Simulation summary

With r2SCAN+rVV10, we obtain for La2S4Sn (I-42d, #122) a magnetic moment per atom of 0.00 μB/atom.